[HSE06@PBE] SiSn (P63/mmc), (0001) surface, 13.8 Å film, hydrogen-capped: calculated band gap = 1.0 eV
[PBE] rocksalt tin(II) telluride (Fm-3m), neutral V_{Sn}, 32-atom supercell, Te-rich conditions (remark: doubtful: it includes the strain energy of another functional's geometry): formation energy = 0.0 eV
[HSE06@PBE] CaPbB4C4 (I422): calculated band gap = 0.7 eV
[PBEsol] ZrTiO4 (C2/m): shortest distance between two atoms = 1.819 Å
[r2SCAN+D3(BJ)] Hf2TiS3Se3 (Cm), 2D sheet, N = 2 layers: electron affinity = 5.4 eV
[PBE] ZrTi3O8 (I-42m): volume = 11 Å³ per atom
[PET-OMAD-S (machine-learned potential)] D023 ZrAl3 (I4/mmm), neutral Zr vacancy, 40-atom cell, Al-rich: formation energy = 0.6 eV
[LDA] (100) Ru5Si3 surface (Pbam), 5.2 Å thick film: work function = 4.7 eV
[PBE] TaWMo (Fmm2), (100) surface, 6.3 Å film: work function = 3.3 eV
[PBE] PtPdSi2 (P21/m), (010) surface, 3.6 Å film: surface energy = 1.1 J/m²
[PBE+D3(BJ)] VSnSe4 (P2/m), neutral Cu_{i}, 24-site supercell: largest shift of a host atom = 0.460 Å
[MACE-MPA-0 (machine-learned potential)] La4HfTi3O14 (R-3m): bulk modulus = 179 GPa
[PBEsol] SnSi2O6 (C2), Al_{Sn}, 1-in-4 replacement (remark: doubtful): substitution energy = -1.8 eV
[PET-MAD-S 1.6+D3(BJ) (machine-learned potential)] HfZr2Se6 (R-3): volume = 25 Å³ per atom
[HSE06@PBE] (010) GeSi2N4 surface (P21/m), 4.4 Å thick film: ionization potential = 6.8 eV
[PBE] Hf4TiSnSi2O16 (P-4m2): formation energy = -2.9 eV per atom